DFT results

Formula; Symmetry; System; Theory; Surface energy [J/m²]
In₂RhMg; Cmcm, orthorhombic; (001) face, d_slab = 4.2 Å; r2SCAN; 1.1